First-principles data

Crystal, Space group, Case, Functional, Remark, Net spin moment of the cell [μB], Largest spin moment on one atom [μB]
M'-YTaO₄, -, "neutral tantalum interstitial (Taᵢ), 24-atom cell", r²SCAN, -, 1, 0.351
Ge3Si3N8, R-3m, "C substituting for N (next to 3 Ge and 1 Si), 1 in 16", PBE, doubtful, 0.119, 0.033
WMo3S3Se5, P3m1, "Sb substituting for S (site 2 of 3), 1 in 9", PBEsol, doubtful, 0.006, 0.002
MgB₂TiO₆, "R-3, rhombohedral", "silver-on-magnesium substitution (Ag_Mg), 1 in 4", PBE, -, 1, 0.442